Computed values

Compound & System & Theory & Remark & Result \\
\hline
theta-alumina & F_O-Mg_Al, charge +1, spin 1/2, on the O site with 3 Al at a mean 1.83 Å and the Al site with 6 O at a mean 1.93 Å, about C1 symmetry, nucleus: Al with 4 O at 1.73 to 1.83 Å, 1.83 Å from the atom with the most spin & HSE06 hybrid DFT & HSE06, which gave the structure, may spread the hole too far & quadrupole coupling eQVzz/h of ²⁷Al 10.5 MHz; field-gradient asymmetry η 0.35; net spin on the atom (in its Voronoi cell) -0.004 electrons; net s spin on the atom (in its PAW sphere) -0.003 electrons; net p spin on the atom (in its PAW sphere) -0.004 electrons; net d spin on the atom (in its PAW sphere) 0.001 electrons \\
wurtzite aluminum nitride & Os_Al, charge 0, spin 1/2, about Cs symmetry, nucleus: Al with 4 N at 1.85 to 1.89 Å, 3.26 Å from the atom with the most spin, mean of 2 alike & DD-PBE0 on HSE06 geometries & - & quadrupole coupling eQVzz/h of ²⁷Al -2.45 MHz; net spin on the atom (in its Voronoi cell) 0.019 electrons \\